## amorphous SiO2 with 4.1 Si-CH3 per nm², surface O atom (bonded to 2 Si, and to Hf of the adsorbate; 2.4 Å below the adsorbate-free surface's top heavy atom) beside intact adsorbed Hf(OMe)4, coverage 0.69 per nm²
HSE06 ΔSCF on r2SCAN+rVV10 geometries results
remark: its lab check passed, but had no case like this; one small patch, and a learned potential made the glass
oxygen 1s ionisation energy referred to the adsorbate-free surface's vacuum level after calibration against a single measured line: 537.23 eV
O 1s binding energy shift relative to the substrate peak: -0.04 eV